Calculated properties

Y<sub>3</sub>Ca<sub>5</sub>S<sub>8</sub> [R-3m], Hf replacing Ca (site 1 of 3), 1 in 10; GGA-PBEsol; density of states within about 0.4 eV of the Fermi energy: 0.334 states/eV per atom
MoMn2Co [Fm-3m], neutral Mo vacancy, 32-atom cell; GGA-PBEsol (remark: doubtful); density of states within about 0.4 eV of the Fermi energy: 0.788 states/eV per atom; spin polarisation of the electronic states near the Fermi level: 25.70 %; total magnetization of the cell: 41.29 μB; maximum site-projected spin moment: 2.371 μB
Mo<sub>5</sub>W<sub>7</sub> [C2/m]; HSE; density of states within about 0.4 eV of the Fermi energy: 0.384 states/eV per atom
Nb<sub>5</sub>Ta<sub>8</sub> [P-1], neutral Ta vacancy defect (site 3 of 4), 26-atom cell; HSE; density of states within about 0.4 eV of the Fermi energy: 1.092 states/eV per atom
GaInHf<sub>4</sub> [P4/mcc], neutral interstitial In, 24-atom cell; GGA-PBEsol; density of states within about 0.4 eV of the Fermi energy: 0.791 states/eV per atom
Ag2Zn8Ga [C2/m]; GGA-PBEsol; density of states within about 0.4 eV of the Fermi energy: 0.277 states/eV per atom
Al<sub>3</sub>Zn<sub>4</sub>AuLa<sub>2</sub> [P-4m2]; r²SCAN+SOC; density of states within about 0.4 eV of the Fermi energy: 0.436 states/eV per atom
CaSr<sub>4</sub>B<sub>3</sub>N<sub>6</sub> [Im-3m]; HSE; density of states within about 0.4 eV of the Fermi energy: 0.332 states/eV per atom
Rh<sub>5</sub>Cr<sub>2</sub> [C2/c]; r²SCAN; density of states within about 0.4 eV of the Fermi energy: 1.070 states/eV per atom
GaZn<sub>2</sub>Ru<sub>4</sub>Ge [P4/mmm], neutral Zn vacancy defect (site 1 of 2), 32-atom cell; r²SCAN; density of states within about 0.4 eV of the Fermi energy: 1.052 states/eV per atom
Ru2CoNi3Al6 [P3m1], neutral Co vacancy, 48-atom cell; r²SCAN+rVV10; density of states within about 0.4 eV of the Fermi energy: 0.448 states/eV per atom
Mg15Sc [P-6m2], neutral H interstitial, 48-atom cell; r²SCAN; density of states within about 0.4 eV of the Fermi energy: 0.447 states/eV per atom
theta-TaN [P-6m2], K substituting for Ta, 1 in 18; BEEF-vdW; density of states within about 0.4 eV of the Fermi energy: 0.267 states/eV per atom
RhNb [Pmma]; r²SCAN+rVV10; density of states within about 0.4 eV of the Fermi energy: 0.836 states/eV per atom
IrZr<sub>3</sub>Hf<sub>3</sub>Sb<sub>2</sub> [P31m]; r²SCAN; density of states within about 0.4 eV of the Fermi energy: 0.675 states/eV per atom
Ti<sub>6</sub>Hf<sub>2</sub>C<sub>5</sub> [Cm], vanadium replacing Hf (4-fold site), 1 in 4; optB88-vdW; density of states within about 0.4 eV of the Fermi energy: 0.505 states/eV per atom
Ti<sub>4</sub>Zr<sub>3</sub>As<sub>4</sub> [Immm], Ge replacing As (8-fold site), 12.5% Ge; r²SCAN; density of states within about 0.4 eV of the Fermi energy: 0.646 states/eV per atom
NbMo15 [Pm-3m], neutral Nb-on-Mo antisite (site 4 of 4), 32-atom cell; optB88-vdW; density of states within about 0.4 eV of the Fermi energy: 0.602 states/eV per atom
NaZr2AsTe2 [R-3m], Ta substituting for Zr, 1 in 8; r²SCAN+SOC; density of states within about 0.4 eV of the Fermi energy: 0.280 states/eV per atom
Co<sub>6</sub>CaAs<sub>4</sub> [P-6m2]; SOGGA; density of states within about 0.4 eV of the Fermi energy: 0.686 states/eV per atom
In<sub>5</sub>Co<sub>2</sub>Zr<sub>2</sub>Hf<sub>2</sub> [P2/m]; SCAN+rVV10; density of states within about 0.4 eV of the Fermi energy: 0.486 states/eV per atom
Ga<sub>2</sub>PtRhTi<sub>2</sub> [P-6m2], Nb replacing Ti, 16.7% Nb; LDA+SOC; density of states within about 0.4 eV of the Fermi energy: 0.600 states/eV per atom
AgSr<sub>4</sub> [Pm-3m], neutral N interstitial defect, 35-atom cell; optB88-vdW; density of states within about 0.4 eV of the Fermi energy: 0.861 states/eV per atom
VNb<sub>2</sub>Si<sub>2</sub> [P4/mbm], neutral Si vacancy defect, 30-atom cell; AM05; density of states within about 0.4 eV of the Fermi energy: 0.676 states/eV per atom